First-principles data

At the HSE06 level, a vacancy on the C site near the interface of SiO2 on the polar faces of 4H-polytype SiC, model 3 (4H-SiC(000-1) C face against SiO2, interface 2, 0.7 Å into the 4H-SiC, 4 Si nearest neighbours) (remark: one site in one model) shows a net spin magnetic moment in charge state -2 of 0.00 μB and a R_min(Si-Si) across the vacancy (charge -2) of 2.40 angstrom. At the HSE06 level, the Si_Al substitutional at a three-N-backed Al dangling-bond site near a Si3N4/polar-face Al0.25Ga0.75N interface (0.7 Å into Al0.25Ga0.75N from its metal-face (0001) plane, which forms interface 1 with Si3N4) (remark: one site in one model) shows a net spin magnetic moment in charge state -2 of 0.00 μB, a nearest-neighbor distance of the Si atom, to N, charge state -2 of 1.843 angstrom and an atomic charge of Si in the intrinsic atomic orbital basis, charge state -2 of 0.64 e.